First-principles data

PET-OMat-S (machine-learned potential) predicts that monoclinic GeS5Sc6 in No. 12 has an energy of formation of -1.71 eV/atom.

BEEF-vdW gives Y12SiGeTe6Se4 in C2/m (remark: doubtful: it includes the strain energy of another functional's geometry) an energy of formation of -1.45 eV/atom.

DFT-HSE06 predicts that monoclinic CaCd4P6Sr3 in No. 8 has an energy of formation of -0.79 eV/atom.

DFT (LDA) gives FeN4 in P-1 (remark: doubtful: it includes the strain energy of another functional's geometry) an energy of formation of -0.03 eV/atom.

WC predicts that rhombohedral CoI12Y7 in No. 148 (remark: doubtful: it includes the strain energy of another functional's geometry) has an energy of formation of -1.43 eV/atom.

r²SCAN+rVV10 predicts that triclinic Pb7S2Se2Te3 in No. 2 has an energy of formation of -0.60 eV/atom.

DFT-HSE06 predicts that tetragonal C4Nb4Ti in No. 87 (remark: doubtful: it includes the strain energy of another functional's geometry) has an energy of formation of -0.80 eV/atom.

DFT-PBEsol predicts that orthorhombic AlIn3N5Sc in No. 44 has an energy of formation of -0.61 eV/atom.

DFT-PBEsol gives rhombohedral AuIn8Pd6 in No. 148 an energy of formation of -0.46 eV/atom.

optB88-vdW gives rhombohedral Hf3N4 in No. 166 (remark: doubtful: it includes the strain energy of another functional's geometry) an energy of formation of -2.03 eV/atom.

r²SCAN+D3(BJ) predicts that LiC6 in P6/mmm (remark: doubtful: it includes the strain energy of another functional's geometry) has an energy of formation of -0.11 eV/atom.

PET-OMat-S (machine-learned potential) predicts that tetragonal Bi4Ti in No. 124 (remark: doubtful: it relaxed to a cell whose proportions differ from the given one's by over 8%) has an energy of formation of -0.03 eV/atom.

r²SCAN+D3(BJ) predicts that orthorhombic ordered Ba0.75Sr0.25O2 in No. 71 has an energy of formation of -2.13 eV/atom.

DFT-r2SCAN predicts that Zr4VMo5Ir2 in Amm2 has an energy of formation of -0.40 eV/atom.

DFT-HSE06 predicts that tetragonal H5La2 in No. 141 (remark: doubtful: it includes the strain energy of another functional's geometry) has an energy of formation of -0.71 eV/atom.

DFT-PBEsol predicts that rhombohedral Al6Cu7 in No. 166 has an energy of formation of -0.16 eV/atom.

SevenNet-0+D3(BJ) (machine-learned potential) predicts that triclinic ordered InSe0.25S0.75 in No. 1 (remark: doubtful: it relaxed to a cell whose proportions differ from the given one's by over 8%) has an energy of formation of -0.58 eV/atom.

SevenNet-0 (machine-learned potential) gives tetragonal HfO6SnSr2 in No. 87 an energy of formation of -2.85 eV/atom.

DFT-HSE06 gives orthorhombic Hf2Ir3Ru3Sc3Zr in No. 44 an energy of formation of -1.11 eV/atom.

MACE-MPA-0 (machine-learned potential) gives trigonal Ba3O6RuSb2 in No. 164 an energy of formation of -1.73 eV/atom.

DFT (LDA) predicts that V4AgAuS8 in Cm (remark: doubtful: it includes the strain energy of another functional's geometry) has an energy of formation of -0.91 eV/atom.

DFT-PBEsol gives La3NiIn3Ge2 in P-62m an energy of formation of -0.68 eV/atom.

DFT-HSE06 predicts that monoclinic MnO4Sb in No. 13 has an energy of formation of -1.59 eV/atom.

vdW-DF-cx gives cubic SnW3 in No. 223 (remark: doubtful: it includes the strain energy of another functional's geometry) an energy of formation of 0.40 eV/atom.